Task: estimate the B3LYP-D4/C-PCM with no outer waters result for the [Si(C<sub>3</sub>H<sub>2</sub>O<sub>4</sub>)(OH)<sub>4</sub>]²⁻ anion in water (trigonal bipyramidal, singlet, ligand bound by 1 carboxyl O; ligand, in any protonation state: malonate).
Answer: Si–O(carboxyl) bond length 2.042 angstrom, minimum Si–OH bond distance 1.664 angstrom and maximum Si–OH bond distance 1.719 angstrom